DFT results

| Compound | Space group | System | Functional | Remark | Result |
|---|---|---|---|---|---|
| Mo1 Se2 Ta1 Te2 | P3m1 | - | rev-vdW-DF2 | - | DOS within ~0.4 eV of EF 0.448 states/eV per atom |
| LiFeAs (lithium iron arsenide) | P4/nmm | (100)-oriented surface, 5.7 Å thick film | vdW-DF-C09 | - | WF 3.90 eV |
| Mo1 Se4 Te4 W3 | Pm | As substituting for Te (As_Te) (site 3 of 4), 1/8 substitution | DFT (LDA) | doubtful: it includes the strain energy of another functional's geometry | energy of substitution 0.42 eV |
| YBr₃ (yttrium tribromide) | C2/m | - | PBE+D3(BJ) | - | electron effective mass m* 0.97 m_e |
| InAlP2 | P3m1 | (11-20) surface, 8.0 Å film | PET-OMAD-S (machine-learned potential) | - | surface energy σ 0.73 J/m2 |
| Ge1 O4 Si1 | Cmmm | - | DFT-PBEsol | - | average volume per atom 8.6 Å³ per atom |
| (110) Co1 Fe1 Mn1 Ni1 surface | P4mm | 6.1 Å thick film | DFT-PBE | - | DOS within ~0.2 eV of EF 0.753 states/eV per atom; spin polarization near EF -37.77 %; largest single-site spin moment (m_max) 3.569 Bohr magnetons |
| Cd3 Mg2 S1 Se5 Zn1 | P3m1 | - | PET-OMAD-S (machine-learned potential) | - | B0 51 GPa |
| (110) half-Heusler LuAuSn surface | - | 11.6 Å thick film | DFT-PBE | - | DOS within ~0.2 eV of EF 0.431 states/eV per atom |
| (110) Mo1 Si4 W1 surface | Cmme | 7.8 Å thick film | rSCAN | doubtful: it includes the strain energy of another functional's geometry | surface energy σ 2.53 J/m2 |
| (001) θ-aluminum(III) oxide surface | C2/m | 10.9 Å thick film | DFT-PBEsol | - | ionization potential 6.66 eV |
| Ge1 Hg2 Li4 Mg1 | R3m | - | DFT-PBEsol | - | formation enthalpy -0.34 eV atom⁻¹ |